{"formula": "rearranged form of bare C54-TiSi2(001), after adsorbing 3.8 Cl per nm²", "case": "removal of one surface atom as TiCl(g), 1.57 nm² cell", "xc": "RPBE//r2SCAN+rVV10", "remark": "not checked against measurements; a rebuilt layer, which a real surface needn't reach; an upper bound", "E_rem, lowest value among the sites found, any ligands sourced from the surface [eV]": 5.15}
{"formula": "amorphous InGaZnO4", "case": "O atom (bonded to 3 In and 1 Zn; 2.73 Å from the defect) at an O vacancy (charge 0; the missing O was bonded to 3 In; nearest metals In at 1.7 Å, In at 1.8 Å, In at 2.1 Å, Zn at 3.1 Å and In at 3.2 Å)", "xc": "DFT (r2SCAN)", "remark": "not checked against measurements; a learned potential made the glass; with the core hole its sign may differ", "O 1s binding energy shift in the initial-state approximation, relative to the O mean in the pristine film [eV]": 0.11, "O 1s BE shift (initial state only, same atom, defective minus pristine) [eV]": 0.00}
{"formula": "elementary step CH3O* → HCHO* + H* on the Ni-terminated (100) surface of δ-Ni2Si (axes b < a < c)", "xc": "rev-vdW-DF2", "remark": "this method missed its lab check", "activation energy (Ea) relative to the adsorbed reactant state [eV]": 0.98}
{"formula": "near-interface Si dangling bond with two O and one Si back-bonds at SiO2 on Si(110)", "case": "1.4 Å into the amorphous SiO2 from interface 1, total charge 0, reaction: Si• + HF → Si-F + H", "xc": "RPBE", "remark": "one path at one site in one model; the released atom ends up bonded, not free; more than one step, with one saddle converged; not checked against measurements", "energy of the transition state with respect to the neutral dangling bond plus free HF [eV]": 0.46}